{"formula": "anatase TiO2", "case": "under 2 GPa pressure", "xc": "PBEsol", "static εr": 46.3, "experiment": "TiO2 (anatase, I41/amd) at ambient pressure: static permittivity = 31 (298 K, at 1 MHz)"}
{"formula": "spinel SnCd2O4", "xc": "PBE", "energy difference ΔE with respect to the Imma phase [meV atom⁻¹]": 98.43}
{"formula": "Al3B5N8", "sg": "Pm", "xc": "PBE+D3(BJ)", "mean atomic volume [Å³/atom]": 9.7}
{"formula": "TaSi3C4", "sg": "P3m1", "xc": "SevenNet-0 (machine-learned potential)", "bulk modulus B0 [GPa]": 201}
{"formula": "AlGaInP3", "sg": "P3m1", "xc": "r2SCAN", "single-crystal elastic constant C33 [GPa]": 163.6, "single-crystal elastic constant C44 [GPa]": 39.47, "polycrystalline Poisson's ratio ν (Hill average)": 0.266, "hardness (Vickers, empirical estimate) [GPa]": 6.826, "longitudinal wave speed cL in a polycrystal [km/s]": 6.113, "transverse elastic wave velocity in the polycrystal [km/s]": 3.451}
{"formula": "MoS2", "case": "free-standing 2D crystal", "xc": "r2SCAN", "average in-plane Young's modulus of the sheet [N/m]": 130.5}
{"formula": "Mg4ReN4", "sg": "P-43m", "case": "+3% biaxial strain in the (001) plane, other dimensions held", "xc": "MACE-MPA-0 (machine-learned potential)", "total energy per atom referenced to zero strain [meV atom⁻¹]": 13.16, "mean in-plane stress σ∥ (positive = tensile) [GPa]": 4.776}
{"formula": "Ag5As", "sg": "R32", "case": "(0001) biaxial strain, ε = -0.8%", "xc": "PBEsol", "out-of-plane strain ε⊥ for the (0001) orientation [%]": 0.873}
{"formula": "ordered WSe1.5Te0.5", "sg": "P-3m1", "xc": "vdW-DF-C09", "hole effective mass (harmonic mean over directions) [m_e]": 1.339}
{"formula": "ReNi2O6", "sg": "P4_2/mnm", "xc": "PBE+U", "E_f [eV/atom]": -1.52}
{"formula": "As2Te3", "case": "free-standing 2D crystal", "xc": "PBE", "hole effective mass (harmonic mean over directions) [m_e]": 0.309}
{"formula": "Sc5Zr3Si8", "sg": "C2", "xc": "SevenNet-0 (machine-learned potential)", "minimum optical phonon frequency ω_min at the Γ point (imaginary modes negative) [cm-1]": 86.93}
{"formula": "Al3AsSb2", "sg": "I-4m2", "xc": "WC", "remark": "without LO-TO splitting", "maximum zone-center phonon frequency (no LO-TO splitting) [cm-1]": 350}
{"formula": "Ag2Te", "sg": "I4/mmm", "xc": "mBJ", "remark": "doubtful: the gap is so narrow that the bands may be crossed or inverted", "calculated band gap Eg [eV]": 0.11, "experiment": "Ag2Te (P21/c): band gap = 0.06 eV (bulk)"}
{"formula": "Sn3Si2C", "sg": "I-4m2", "xc": "LDA", "single-crystal elastic constant C33 [GPa]": 122.0, "single-crystal elastic constant C44 [GPa]": 51.88, "polycrystalline Poisson's ratio ν (Hill average)": 0.275, "hardness (Vickers, empirical estimate) [GPa]": 6.339, "longitudinal wave speed cL in a polycrystal [km/s]": 5.080, "transverse elastic wave velocity in the polycrystal [km/s]": 2.831}
{"formula": "AlGaIn2O6", "sg": "R3", "case": "+1.5% equibiaxial strain in (11-20), other strain components zero", "xc": "PBEsol", "calculated lowest direct bandgap [eV]": 1.956}